Simulation summary

- KSmP2S7 (space group P21/c): r²SCAN elastic constant (C44) 15.3 GPa, elastic constant (C55) 12.7 GPa, elastic constant (C66) 6.7 GPa, elastic constant (C15) -1.3 GPa, elastic constant (C25) 2.0 GPa, elastic constant (C35) -0.1 GPa
- Li₃Tl₃MgBr₈ (space group R-3m, no. 166): r2SCAN+rVV10 shifted to the HSE06 gap refractive index at 589 nm (across c) 2.03, refractive index at 589 nm (along c) 2.18
- YTiRuSi₂ (space group I-4m2, no. 119): r²SCAN absorption of a small sphere in water (400 to 700 nm) 13 μm²/μm³, absorption of a small sphere in water (700 to 1350 nm) 4.4 μm²/μm³
- C₁₀H₆N₂O₄S (space group P-1, no. 2): r2SCAN+rVV10 energy of formation -0.19 eV per atom